Computed values

According to r2SCAN shifted to the HSE06 gap, Ba₄ZnIr₂O₁₀ (Cmc2₁) has a refractive index at long wavelengths of 2.61, an electronic permittivity of 6.81, a refractive index at 589 nm of 2.12, a birefringence at long wavelengths of 0.461, a birefringence at 589 nm of 0.303 and an onset of direct absorption at 1 per μm of 1.29 eV.
According to r2SCAN+rVV10 shifted to the HSE06 gap, Sr4SiAs4 (P42/nmc) has a refractive index at long wavelengths of 2.90, an electronic permittivity of 8.42, a refractive index at 589 nm of 3.45, a birefringence at long wavelengths of 0.064, a birefringence at 589 nm of 0.062 and an onset of direct absorption at 1 per μm of 1.52 eV.
According to r2SCAN+rVV10 shifted to the HSE06 gap, K₂InPuCl₈ (P2/m) has a refractive index at long wavelengths of 1.64, an electronic permittivity of 2.67, a refractive index at 589 nm of 1.65, a birefringence at long wavelengths of 0.062, a birefringence at 589 nm of 0.067 and a Abbe number of 49.
At the r2SCAN shifted to the HSE06 gap level, Na₈CeO₆ (R3̄) shows a refractive index at long wavelengths of 1.71, an electronic permittivity of 2.94, a refractive index at 589 nm of 1.75, a birefringence at long wavelengths of 0.010, a birefringence at 589 nm of 0.010 and a Abbe number of 25.
At the r2SCAN shifted to the HSE06 gap level, ZnSnTeO₆ (P321) shows a refractive index at long wavelengths of 1.94, an electronic permittivity of 3.76, a refractive index at 589 nm of 1.98, a birefringence at long wavelengths of 0.043, a birefringence at 589 nm of 0.042 and a Abbe number of 34.
According to r2SCAN+U shifted to the HSE06 gap, SrLa₃Ti₄O₁₂ (P1) has a refractive index at long wavelengths of 2.44, an electronic permittivity of 5.97, a refractive index at 589 nm of 2.06, a birefringence at long wavelengths of 0.080, a birefringence at 589 nm of 1.014 and an onset of direct absorption at 1 per μm of 1.72 eV.
At the r2SCAN shifted to the HSE06 gap level, potassium molybdate (K₂MoO₄) (C2/m) shows a refractive index at long wavelengths of 1.75, an electronic permittivity of 3.07, a refractive index at 589 nm of 1.78, a birefringence at long wavelengths of 0.017, a birefringence at 589 nm of 0.018 and a Abbe number of 35.
According to r2SCAN+rVV10 shifted to the HSE06 gap, C8H2O3Cl2 (C2/c) has a refractive index at long wavelengths of 1.89, an electronic permittivity of 3.58, a refractive index at 589 nm of 1.97, a birefringence at long wavelengths of 0.585, a birefringence at 589 nm of 0.689 and a Abbe number of 13.
At the r2SCAN shifted to the HSE06 gap level, CaZnSiO₄·H₂O (Cc) shows a refractive index at long wavelengths of 1.65, an electronic permittivity of 2.73, a refractive index at 589 nm of 1.67, a birefringence at long wavelengths of 0.005, a birefringence at 589 nm of 0.005 and a Abbe number of 63. Experiment gives it a refractive index of 1.667 (clinohedrite, at 589 nm, single value for biaxial crystal) and a size of the birefringence of 0.007 (clinohedrite, single crystal, at 589 nm).
At the r2SCAN shifted to the HSE06 gap + SOC level, Rb6I5Br (C2/m) shows a refractive index at long wavelengths of 1.69, an electronic permittivity of 2.84, a refractive index at 589 nm of 1.72, a birefringence at long wavelengths of 0.000, a birefringence at 589 nm of 0.000 and a Abbe number of 28.
At the r2SCAN+rVV10 shifted to the HSE06 gap level, Rb₂SnSbH (P2₁/m) shows a refractive index at long wavelengths of 2.57, an electronic permittivity of 6.63, a refractive index at 589 nm of 3.20, a birefringence at long wavelengths of 0.663, a birefringence at 589 nm of 1.577 and an onset of direct absorption at 1 per μm of 1.16 eV.
At the r2SCAN+rVV10 shifted to the HSE06 gap level, Cs2Ce2SnSe6 (C2/m) shows a refractive index at long wavelengths of 2.63, an electronic permittivity of 6.90, a refractive index at 589 nm of 2.63, a birefringence at long wavelengths of 0.497, a birefringence at 589 nm of 0.217 and an onset of direct absorption at 1 per μm of 1.29 eV.
According to r2SCAN shifted to the HSE06 gap, Li₄Y₃BiSe₈ (R3̄m) has a refractive index at long wavelengths of 2.63, an electronic permittivity of 6.92, a refractive index at 589 nm of 2.86, a birefringence at long wavelengths of 0.110, a birefringence at 589 nm of 0.153 and a Abbe number of 8.9.
According to r2SCAN shifted to the HSE06 gap, ZrRhAs (F4̄3m) has a refractive index at long wavelengths of 3.82, an electronic permittivity of 14.6, a refractive index at 589 nm of 4.69, an onset of direct absorption at 1 per μm of 1.98 eV, a calculated onset above band gap of 0.26 eV and an onset of direct absorption at 10 per μm of 2.36 eV.
At the r2SCAN shifted to the HSE06 gap level, Ba₂Y(BO₃)₂Cl (P2₁/m) shows a refractive index at long wavelengths of 1.74, an electronic permittivity of 3.04, a refractive index at 589 nm of 1.76, a birefringence at long wavelengths of 0.065, a birefringence at 589 nm of 0.068 and a Abbe number of 55.
According to r2SCAN+U shifted to the HSE06 gap, BaTm₂CoO₅ (Pnma) has a refractive index at long wavelengths of 2.01, an electronic permittivity of 4.04, a refractive index at 589 nm of 2.05, a birefringence at long wavelengths of 0.033, a birefringence at 589 nm of 0.038 and a Abbe number of 37.